DFT results

DFT (LDA) predicts that anatase TiO2 with 1 Sr for Ti and 1 O vacancy in 16 formula units (lowest arrangement found, stress-free, space group Pm, the ideal anatase cell's axes a ≤ b) (remark: the same calculation in r2SCAN+rVV10 missed its lab check; the cell is polar, so this may be a frozen ferroelectric's response) has a soft phonon frequency for polarization along a of 256 cm⁻¹, a soft-mode frequency (E ∥ b) of 133 cm⁻¹, a soft TO mode frequency for E ∥ c of 322 cm⁻¹, a Δε_soft/ε_ion along a of 0.18, a soft-mode fraction of the ionic dielectric constant along b of 0.21 and a soft-mode fraction of the ionic dielectric tensor component ε_ion,cc of 0.39.

r2SCAN+rVV10 gives a rutile TiO₂ supercell (8 formula units) containing 1 oxygen vacancy and 2 Al substituting for Ti (SnO₂-clamped (110) epitaxial film, most stable arrangement identified, space group P1, ideal rutile axis convention with a ≤ b) (remark: this method missed its lab check; the cell is polar, so this may be a frozen ferroelectric's response; r2SCAN+rVV10 missed a lab check of how strain shifts anatase's soft mode; undoped rutile TiO2 comes out much too soft) a soft phonon frequency for polarization along a of 95 cm⁻¹, a soft-mode frequency (E ∥ b) of 95 cm⁻¹, a soft TO mode frequency for E ∥ c of 80 cm⁻¹, a Δε_soft/ε_ion along a of 0.37, a soft-mode fraction of the ionic dielectric constant along b of 0.24 and a soft-mode fraction of the ionic dielectric tensor component ε_ion,cc of 0.37.

DFT-PBEsol predicts that Sn-substituted anatase TiO₂ (1 Sn on Ti sites per 8 formula units) (sp. gr. P-42m, zero applied stress, in the ideal anatase basis with b ≥ a) (remark: the same calculation in r2SCAN+rVV10 missed its lab check) has a soft phonon frequency for polarization along a of 113 cm⁻¹, a soft-mode frequency (E ∥ b) of 113 cm⁻¹, a soft TO mode frequency for E ∥ c of 294 cm⁻¹, a Δε_soft/ε_ion along a of 0.21, a soft-mode fraction of the ionic dielectric constant along b of 0.21 and a soft-mode fraction of the ionic dielectric tensor component ε_ion,cc of 0.34.

DFT (LDA) gives an anatase TiO₂ supercell of 8 formula units with 1 Bi substituting for Ti and 1 F for O (configuration: lowest energy found, stress: zero, space group: Cm, axes: ideal anatase with a ≤ b) (remark: the same calculation in r2SCAN+rVV10 missed its lab check; functionals give different space groups; the cell is polar, so this may be a frozen ferroelectric's response) a soft phonon frequency for polarization along a of 257 cm⁻¹, a soft-mode frequency (E ∥ b) of 84 cm⁻¹, a soft TO mode frequency for E ∥ c of 325 cm⁻¹, a Δε_soft/ε_ion along a of 0.17, a soft-mode fraction of the ionic dielectric constant along b of 0.32 and a soft-mode fraction of the ionic dielectric tensor component ε_ion,cc of 0.18.

DFT-PBEsol gives anatase TiO2 with 1 Al for Ti and 1 Ta for Ti in 16 formula units (lowest arrangement found, stress-free, space group Pmm2, the ideal anatase cell's axes a ≤ b) (remark: the same calculation in r2SCAN+rVV10 missed its lab check) a soft phonon frequency for polarization along a of 202 cm⁻¹, a soft-mode frequency (E ∥ b) of 193 cm⁻¹, a soft TO mode frequency for E ∥ c of 311 cm⁻¹, a Δε_soft/ε_ion along a of 0.10, a soft-mode fraction of the ionic dielectric constant along b of 0.26 and a soft-mode fraction of the ionic dielectric tensor component ε_ion,cc of 0.20.

DFT-PBEsol predicts that a rock-salt MgO supercell with 2 of its 16 Mg atoms replaced by Be (one quasi-random cell, (001) film clamped to the lattice of VN, space group P1, pseudocubic axes a ≤ b) (remark: the same calculation in r2SCAN+rVV10 missed its lab check; r2SCAN+rVV10 missed a lab check of how strain shifts anatase's soft mode) has a soft phonon frequency for polarization along a of 521 cm⁻¹, a soft-mode frequency (E ∥ b) of 187 cm⁻¹, a soft TO mode frequency for E ∥ c of 338 cm⁻¹, a Δε_soft/ε_ion along a of 0.07, a soft-mode fraction of the ionic dielectric constant along b of 0.11 and a soft-mode fraction of the ionic dielectric tensor component ε_ion,cc of 0.16.

DFT (LDA) gives perovskite SrTiO3 with 1 Zr for Ti in 4 formula units ((001) film at +1% biaxial strain, space group P1, pseudocubic axes a ≤ b) (remark: the same calculation in r2SCAN+rVV10 missed its lab check; for one orientation of the dopants; the cell is polar, so this may be a frozen ferroelectric's response; r2SCAN+rVV10 missed a lab check of how strain shifts anatase's soft mode; omits the quantum motion that keeps real SrTiO3 non-polar) a soft phonon frequency for polarization along a of 164 cm⁻¹, a soft-mode frequency (E ∥ b) of 47 cm⁻¹, a soft TO mode frequency for E ∥ c of 154 cm⁻¹, a Δε_soft/ε_ion along a of 0.11, a soft-mode fraction of the ionic dielectric constant along b of 0.15 and a soft-mode fraction of the ionic dielectric tensor component ε_ion,cc of 0.12.

DFT-PBEsol predicts that a perovskite cell of 8 SrHfO₃ units with co-substitution of 1 Hf by Y and 1 O by F (zero-stress geometry in P1, lowest-energy atomic arrangement found, axes chosen so that apc ≤ bpc ≤ cpc) (remark: the same calculation in r2SCAN+rVV10 missed its lab check) has a soft phonon frequency for polarization along a of 190 cm⁻¹, a soft-mode frequency (E ∥ b) of 198 cm⁻¹, a soft TO mode frequency for E ∥ c of 133 cm⁻¹, a Δε_soft/ε_ion along a of 0.14, a soft-mode fraction of the ionic dielectric constant along b of 0.09 and a soft-mode fraction of the ionic dielectric tensor component ε_ion,cc of 0.13.

DFT (LDA) gives perovskite-type SrZrO₃ ((001)-oriented film under -3% biaxial strain, space group P21/m, pseudocubic setting with a ≤ b) (remark: the same calculation in r2SCAN+rVV10 missed its lab check; r2SCAN+rVV10 missed a lab check of how strain shifts anatase's soft mode) a soft phonon frequency for polarization along a of 137 cm⁻¹, a soft-mode frequency (E ∥ b) of 85 cm⁻¹, a soft TO mode frequency for E ∥ c of 95 cm⁻¹, a Δε_soft/ε_ion along a of 0.19, a soft-mode fraction of the ionic dielectric constant along b of 0.13 and a soft-mode fraction of the ionic dielectric tensor component ε_ion,cc of 0.20.

DFT (LDA) predicts that rutile TiO2 with 2 Y for Ti and 1 O vacancy in 12 formula units (lowest arrangement found, stress-free, space group P1, the ideal rutile cell's axes a ≤ b) (remark: the same calculation in r2SCAN+rVV10 missed its lab check; the rutile cell can't hold a distortion that may lower it; functionals disagree on whether it's polar; the soft mode is very sensitive to the pseudopotentials; the cell is polar, so this may be a frozen ferroelectric's response; undoped rutile TiO2 comes out much too soft) has a soft phonon frequency for polarization along a of 35 cm⁻¹, a soft-mode frequency (E ∥ b) of 35 cm⁻¹, a soft TO mode frequency for E ∥ c of 65 cm⁻¹, a Δε_soft/ε_ion along a of 0.16, a soft-mode fraction of the ionic dielectric constant along b of 0.35 and a soft-mode fraction of the ionic dielectric tensor component ε_ion,cc of 0.20.

DFT-PBEsol predicts that perovskite SrHfO₃ with 2 N substituting for O and 1 O vacancy per 8 formula units (zero-stress geometry in P1, lowest-energy atomic arrangement found, axes chosen so that apc ≤ bpc ≤ cpc) (remark: the same calculation in r2SCAN+rVV10 missed its lab check) has a soft phonon frequency for polarization along a of 200 cm⁻¹, a soft-mode frequency (E ∥ b) of 90 cm⁻¹, a soft TO mode frequency for E ∥ c of 42 cm⁻¹, a Δε_soft/ε_ion along a of 0.09, a soft-mode fraction of the ionic dielectric constant along b of 0.12 and a soft-mode fraction of the ionic dielectric tensor component ε_ion,cc of 0.09.

r2SCAN+rVV10 predicts that perovskite BaTiO3 with 1 Ge for Ti in 8 formula units (stress-free, space group R3m, pseudocubic axes a ≤ b ≤ c) (remark: this method missed its lab check; the cell is polar, so this may be a frozen ferroelectric's response) has a soft phonon frequency for polarization along a of 181 cm⁻¹, a soft-mode frequency (E ∥ b) of 181 cm⁻¹, a soft TO mode frequency for E ∥ c of 181 cm⁻¹, a Δε_soft/ε_ion along a of 0.17, a soft-mode fraction of the ionic dielectric constant along b of 0.17 and a soft-mode fraction of the ionic dielectric tensor component ε_ion,cc of 0.17.